{"compound": "one C atom on free-standing graphene with a trivacancy", "method": "r2SCAN+rVV10", "remark": "not checked against measurements; roughly relaxed, and needn't be a minimum or a saddle", "energy at the narrowest point of the widest pore, relative to the free atom [eV]": -6.57}
{"compound": "one H atom on free-standing monolayer 1H-WSe2 with two Se vacancies, one in each face and as close as they can be", "method": "RPBE-D3(0) on r2SCAN+rVV10 geometries", "remark": "r2SCAN+rVV10 missed the one such barrier measured; partly strain, at r2SCAN+rVV10's lattice constant", "energy of the membrane-crossing transition state relative to the separated atom and sheet [eV]": -1.79, "permeation transition-state energy relative to ½ H2 [eV]": 0.49}
{"compound": "single manganese atom on free-standing graphene with a four-atom vacancy centred on one C with its three neighbours, its 6 edge atoms each bonded to one H", "method": "HSE06+rVV10 on r2SCAN+rVV10 geometries", "remark": "the same calculation in r2SCAN+rVV10 missed its lab check", "penetration transition-state energy vs. free atom [eV]": -0.09, "transition-state energy of through-layer migration, adatom on the pristine layer as reference [eV]": -0.05}
{"compound": "isolated Cs atom on free-standing monolayer octahedral (1T) PtSe2 with one Pt site vacant", "method": "HSE06+rVV10 on r2SCAN+rVV10 geometries", "remark": "the same calculation in r2SCAN+rVV10 missed its lab check", "penetration transition-state energy vs. free atom [eV]": -0.68, "transition-state energy of through-layer migration, adatom on the pristine layer as reference [eV]": 1.46}
{"compound": "Hf adatom on a free-standing 1T-HfSe2 monolayer containing a single top-layer Se vacancy", "method": "r2SCAN+rVV10", "remark": "this method missed its lab check; may not be converged", "penetration transition-state energy vs. free atom [eV]": -3.02, "transition-state energy for passing through the sheet, relative to bulk Hf [eV]": 3.67, "transition-state energy of through-layer migration, adatom on the pristine layer as reference [eV]": 1.49}
{"compound": "one N guest atom on free-standing monolayer 1H-MoS2 with a top-and-bottom pair of V_S (closest possible)", "method": "RPBE-D3(0) on r2SCAN+rVV10 geometries", "remark": "r2SCAN+rVV10 missed the one such barrier measured; bonds of the sheet break open; partly strain, at r2SCAN+rVV10's lattice constant", "energy of the membrane-crossing transition state relative to the separated atom and sheet [eV]": -6.11, "permeation transition-state energy relative to ½ N2 [eV]": -1.08, "relative energy of the penetration transition state, pristine-sheet adatom reference [eV]": -4.69}
{"compound": "one Si atom on free-standing graphene with a single C vacancy whose 3 rim atoms are replaced by N", "method": "HSE06-D3(BJ) on r2SCAN+rVV10 geometries", "remark": "r2SCAN+rVV10 missed the one such barrier measured; partly strain, at r2SCAN+rVV10's lattice constant", "energy of the membrane-crossing transition state relative to the separated atom and sheet [eV]": -3.60, "relative energy of the penetration transition state, pristine-sheet adatom reference [eV]": -3.06}
{"compound": "one Re atom on free-standing monolayer 1H-MoSe2 with two neighbouring empty Se columns", "method": "r2SCAN+rVV10", "remark": "this method missed its lab check; the saddle is unconfirmed", "penetration transition-state energy vs. free atom [eV]": -5.37, "transition-state energy for passing through the sheet, relative to bulk Re [eV]": 2.59, "transition-state energy of through-layer migration, adatom on the pristine layer as reference [eV]": -4.06}
{"compound": "one S atom interacting with a free-standing 1H-WSe2 monolayer containing one V_Se on its top face", "method": "r2SCAN+rVV10", "remark": "r2SCAN+rVV10 missed the one such barrier measured; bonds of the sheet break open", "energy of the membrane-crossing transition state relative to the separated atom and sheet [eV]": 0.80, "relative energy of the penetration transition state, pristine-sheet adatom reference [eV]": 2.42}
{"compound": "one Br atom on a free-standing h-BN sheet one atomic layer thick with a hole made by removing one six-membered ring, its 6 edge atoms each bearing a single H", "method": "RPBE-D3(0) on r2SCAN+rVV10 geometries", "remark": "r2SCAN+rVV10 missed the one such barrier measured; partly strain, at r2SCAN+rVV10's lattice constant", "energy of the membrane-crossing transition state relative to the separated atom and sheet [eV]": 0.50, "permeation transition-state energy relative to ½ Br2 [eV]": 1.62, "relative energy of the penetration transition state, pristine-sheet adatom reference [eV]": 0.98}
{"compound": "free-standing defect-free H-phase WSe2 monolayer with one Ti adatom, at 2% biaxial tensile strain", "method": "rev-vdW-DF2 on r2SCAN+rVV10 geometries", "remark": "the same calculation in r2SCAN+rVV10 missed its lab check", "penetration transition-state energy vs. free atom [eV]": -1.62}
{"compound": "one V atom on free-standing monolayer 1H-MoSe2 with a vacancy of one Mo and all its six Se neighbours", "method": "RPBE on r2SCAN+rVV10 geometries", "remark": "the same calculation in r2SCAN+rVV10 missed its lab check; the top is a crossing of two electronic states; includes a lasting relaxation of the sheet; the empty opening is metastable", "penetration transition-state energy vs. free atom [eV]": -5.57, "transition-state energy of through-layer migration, adatom on the pristine layer as reference [eV]": -4.02}